When N substituting for O (next to 2 Cr and 2 Mn) in Mn2CrO4 [C2/c] (1 in 16) is calculated with DFT (PBEsol), the net spin magnetization integrated over the cell is 7 μB and the maximum atom-resolved spin moment is 4.111 μB.